Simulation summary

crystal, system, theory, remark, "relative energy with respect to the average oxygen site, charge +1 [eV]"
interstitial H in amorphous In2O3 (in cells of 150 atoms), mean over O sites bonded to 4 In, r2SCAN meta-GGA, a learned potential made the glass; not checked against measurements, 0.10
H interstitial in amorphous In-Sn-Zn-O (In:Sn:Zn = 1:1:1), "site average, O bonded to 2×In + 1×Sn", r2SCAN meta-GGA, a learned potential made the glass; not checked against measurements, -0.03